First-principles data

rhombohedral intermetallic BaMgPdAl in R3m; r2SCAN; electrons per atom (filled shells, Ba 5p) 6.0; band centre from the Fermi level (filled shells, Ba 5p) -14.27 eV; electrons per atom (filled shells, Pd 4d) 9.5; band centre from the Fermi level (filled shells, Pd 4d) -3.19 eV; electrons per atom (filled shells, Al 3p) 2.9; band centre from the Fermi level (filled shells, Al 3p) -2.08 eV
tetragonal cerium titanium germanide (CeTiGe) in I4/mmm; r2SCAN; electrons per atom (filled shells, Ce 5d) 2.3; band centre from the Fermi level (filled shells, Ce 5d) -1.78 eV; electrons per atom (filled shells, Ce 4f) 1.1; band centre from the Fermi level (filled shells, Ce 4f) -0.39 eV; electrons per atom (filled shells, Ti 3d) 2.8; band centre from the Fermi level (filled shells, Ti 3d) -1.38 eV
tetragonal ThCoBN in P4/nmm; r2SCAN; electrons per atom (filled shells, Th 6d) 2.2; band centre from the Fermi level (filled shells, Th 6d) -3.72 eV; electrons per atom (filled shells, Th 5f) 0.6; band centre from the Fermi level (filled shells, Th 5f) -2.85 eV; electrons per atom (filled shells, Co 3d) 7.8; band centre from the Fermi level (filled shells, Co 3d) -2.13 eV
PtAg4Au in P4/mmm; r2SCAN; electrons per atom (filled shells, Pt 5d) 9.2; band centre from the Fermi level (filled shells, Pt 5d) -2.42 eV; electrons per atom (filled shells, Ag 4d) 9.9; band centre from the Fermi level (filled shells, Ag 4d) -4.61 eV; electrons per atom (filled shells, Au 5d) 9.8; band centre from the Fermi level (filled shells, Au 5d) -4.38 eV
monoclinic intermetallic CaNiCu in Cm; r2SCAN; electrons per atom (filled shells, Ni 3d) 9.0; band centre from the Fermi level (filled shells, Ni 3d) -1.61 eV; electrons per atom (filled shells, Cu 3d) 9.8; band centre from the Fermi level (filled shells, Cu 3d) -3.15 eV
hexagonal BaZn(CO₃)F₂ in P6₃/m; r2SCAN; electrons per atom (filled shells, Ba 5p) 6.0; band centre from the valence band top (filled shells, Ba 5p) -9.96 eV; electrons per atom (filled shells, Zn 3d) 10; band centre from the valence band top (filled shells, Zn 3d) -3.69 eV; electrons per atom (filled shells, C 2p) 1.4; band centre from the valence band top (filled shells, C 2p) -5.94 eV
CrB-type tungsten monoboride; r2SCAN; electrons per atom (filled shells, W 5d) 4.9; band centre from the Fermi level (filled shells, W 5d) -4.35 eV; electrons per atom (filled shells, B 2p) 2.5; band centre from the Fermi level (filled shells, B 2p) -6.23 eV
orthorhombic AlHS in Pnnm; r²SCAN+rVV10; electrons per atom (filled shells, Al 3p) 1.6; electrons per atom (filled shells, H 1s) 1.2; band centre from the valence band top (filled shells, H 1s) -1.85 eV; electrons per atom (filled shells, S 3p) 4.7; band centre from the valence band top (filled shells, S 3p) -2.36 eV
C9H10CeNO12 in P-1; r²SCAN+rVV10; electrons per atom (filled shells, N 2p) 3.2; band centre from the valence band top (filled shells, N 2p) -6.24 eV; electrons per atom (filled shells, H 1s) 0.4; band centre from the valence band top (filled shells, H 1s) -9.18 eV; electrons per atom (filled shells, Ce 5d) 1.1; band centre from the valence band top (filled shells, Ce 5d) -6.46 eV
monoclinic intermetallic Ba₃Au₄Al₂ in C2/m; r2SCAN; electrons per atom (filled shells, Ba 5p) 6.0; band centre from the Fermi level (filled shells, Ba 5p) -14.00 eV; electrons per atom (filled shells, Au 5d) 9.7; band centre from the Fermi level (filled shells, Au 5d) -4.78 eV; electrons per atom (filled shells, Al 3p) 2.6; band centre from the Fermi level (filled shells, Al 3p) -2.61 eV
ZrAl3-type Pd3Tl in I4/mmm; r2SCAN; electrons per atom (filled shells, Pd 4d) 9.4; band centre from the Fermi level (filled shells, Pd 4d) -2.33 eV; electrons per atom (filled shells, Tl 6s) 1.3; band centre from the Fermi level (filled shells, Tl 6s) -7.01 eV; electrons per atom (filled shells, Tl 6p) 1.8; band centre from the Fermi level (filled shells, Tl 6p) -3.45 eV
orthorhombic lanthanum iron silicide (La₂Fe₃Si₅) in Ibam; r2SCAN; electrons per atom (filled shells, Si 3p) 2.9; band centre from the Fermi level (filled shells, Si 3p) -3.62 eV